{"compound": "amorphous InGaZnO4 (a-InGaZnO4)", "system": "O atom (bonded to 2 In, 1 Ga and 1 Zn; 3.54 Å from the defect) at an O vacancy (charge 0; the missing O was bonded to 2 In and 2 Ga; nearest metals In at 1.6 Å, Ga at 2.0 Å, Ga at 2.4 Å, In at 2.6 Å and Zn at 2.9 Å)", "method": "r²SCAN", "remark": "such values missed their lab check; a learned potential made the glass", "¹⁷O C_Q [MHz]": -1.84, "asymmetry parameter η of the electric field gradient tensor": 0.70}
{"compound": "polar Pca2₁ phase of HfO2 with 6.25 cat.% Ce", "system": "(111) film, equibiaxial strain +1%, one SQS realization, cell contents Hf30Ce2O64", "method": "PBEsol", "remark": "not checked against measurements", "a-axis lattice constant [Å]": 5.268, "unit-cell parameter b [Å]": 5.070, "c [Å]": 5.089}
{"compound": "clean Si0.75Ge0.25(001)-2×1, strained to the lattice of Si (−1.0%)", "system": "reaction As (adatom) + Si (top layer) → As (top layer) + Si (adatom) (an adatom's exchange into the top layer), 2.36 nm² cell", "method": "transition-state theory on RPBE//r2SCAN+rVV10", "remark": "not checked against measurements; a bare dimer is flat rather than buckled in some state; one random arrangement of the alloy", "lg(k/s⁻¹) at 400 °C": 3.9, "lg(k/s⁻¹) at 600 °C": 6.0, "lg(k/s⁻¹) at 800 °C": 7.4, "lg(k/s⁻¹) at 1000 °C": 8.3}
{"compound": "surface decomposition of SiCl3OCH(CH3)2* to SiCl2OCH(CH3)2* + Cl* on the Si termination of TiSi2(111) in the C54 phase", "method": "RPBE//rev-vdW-DF2", "remark": "the reactant is unbound in this method, so this means little", "Ea from the adsorbed reactant [eV]": 0.97}
{"compound": "amorphous Al2O3 with 7.2 OH/nm²", "system": "reaction SnCl4 → SnCl3* + Cl*, 1.11 nm² surface unit cell, gas-phase pressure of 10 Pa", "method": "transition-state theory on HSE06-D3(BJ)//r2SCAN+rVV10", "remark": "r2SCAN+rVV10 missed its lab check on sticking probabilities; one patch of a glass that a learned potential made; other bonds change too; the slab has a lower form; with estimated vibrations", "log10 of the first-order rate constant for reaction of the adsorbed species, in s⁻¹, at 250 °C": 5.5}
{"compound": "slab model of the monoclinic HfO2 (010) surface (P21/c, free-standing, 6 cation layers)", "system": "H2O uptake: 3 per 26 Å² per face", "method": "r2SCAN+rVV10", "remark": "not checked against measurements", "E_rel w.r.t. monoclinic P21/c bulk and H2O(g) at 0 K [meV per cation]": -169.3}
{"compound": "amorphous SiO2 with 4.1 OH/nm²", "system": "reaction [CH3O3S]* + MoO2Cl2 → Cl* + [CH3O3S]MoO2Cl at a full inhibitor layer of methanesulfonic acid (bound by MeSO3H + OH* → CH3SO3* + H2O; 3.4 per nm²), less one molecule per cell,, 1.45 nm² surface unit cell, gas-phase pressure of 10 Pa", "method": "transition-state theory on optB88-vdW//r2SCAN+rVV10", "remark": "not checked against measurements; one patch of a glass that a learned potential made; the slab has a lower form; with estimated vibrations", "log10 of the first-order rate constant for reaction of the adsorbed species, in s⁻¹, at 400 °C": 0.5}
{"compound": "fragmentation of Ta(CH3C(CH2)CH3)Cl4 into TaCl4 and CH3C(CH2)CH3 (all adsorbed) on the aluminum-terminated (110) facet of Al3Ta", "method": "rev-vdW-DF2", "remark": "this method puts whole depositions too far uphill; the program warned about an electronic state", "reaction energy with each species adsorbed separately [eV]": -0.88}
{"compound": "Ge-Ti co-doped m-Hf0.5Zr0.5O2 (P21/c), 6.25 cat% Ge and 6.25 cat% Ti", "system": "σ = 0, single SQS configuration, Hf14Zr14Ge2Ti2O64", "method": "r2SCAN+rVV10", "remark": "not checked against measurements", "average ion-clamped dielectric constant ε∞": 4.82}
{"compound": "clean Si(001)-2x1", "system": "reaction SiH4(g) → SiH3* + H* (dissociative adsorption) at facing atoms of two dimer rows (bare Si and bare Si), 2.36 nm² supercell", "method": "HSE06-D3(BJ)//r2SCAN+rVV10", "remark": "not checked against measurements", "binding energy before reaction (negative if bound) [eV]": -0.56}
{"compound": "cubic diamond (carbon)", "system": "point defect F_C, lowest-energy configuration for each charge state", "method": "r²SCAN", "algebraically smallest eigenvalue of Pij, the elastic dipole tensor, in the +1 charge state with EF at the valence-band edge (positive if the crystal expands) [eV]": 16.5, "middle principal elastic dipole moment at charge +1, Fermi level at VBM (sign convention: positive expands the crystal) [eV]": 16.6, "largest eigenvalue of the defect force-dipole tensor at charge +1, with the Fermi level at the valence band edge (positive when the defect expands the lattice) [eV]": 20.7}
{"compound": "ordered In0.125Al0.875N", "space_group": "Cm", "system": "point defect Fe_i, chemically ordered alloy", "method": "r2SCAN with HSE06 band edges", "remark": "a lower state may be missing; such peaks were too low in GaN", "Eem (radiative h⁺ capture, initial charge 0) [eV]": 2.77}
{"compound": "Ru(CH2CHCHCH2) adsorbed on the Ru(0001) surface", "method": "RPBE//rev-vdW-DF2", "remark": "the same calculation in rev-vdW-DF2 missed its lab check", "E_form (ref. Ru(s), CH4(g), H2(g)) [eV]": 5.17}
{"compound": "adatom of H on free-standing monolayer WS2 (2H) under 4% biaxial tension", "method": "r2SCAN+rVV10 + spin-orbit coupling", "remark": "a shallow level, mostly set by the cell's size; depends on the cell's size; the same atoms are lower as another defect; such values missed their lab check", "donor level (+1/0) above Ev [eV]": 0.56, "donor level (+1/0) below Ec [eV]": 0.43, "vacuum-referenced (+1/0) charge transition level [eV]": -5.12}
{"compound": "reaction Ru(C6H6)(chd)* → Ru(cyclo[CCHCHCHCHCH])(chd)* + H* on Ru/Si-terminated CsCl-type RuSi(110)", "system": "chd: 1,3-cyclohexadiene", "method": "rev-vdW-DF2", "remark": "this method missed its lab check; the barrier may be too low, as DFT didn't follow the whole path", "Ea from the adsorbed reactant [eV]": 0.48, "apparent activation energy relative to the gas-phase reactant [eV]": -0.36}
{"compound": "an isolated pair of neutral Nb and Bi atoms", "system": "lowest electronic state found, positive if the Bi end is positive", "method": "scalar-relativistic r2SCAN", "dipole moment with the atoms 0.9 Å apart [D]": -4.32, "dipole moment with the atoms 1 Å apart [D]": -4.51, "dipole moment with the atoms 1.1 Å apart [D]": -4.54, "dipole moment with the atoms 1.2 Å apart [D]": -4.15, "dipole moment with the atoms 1.3 Å apart [D]": -0.62, "dipole moment with the atoms 1.4 Å apart [D]": -0.78}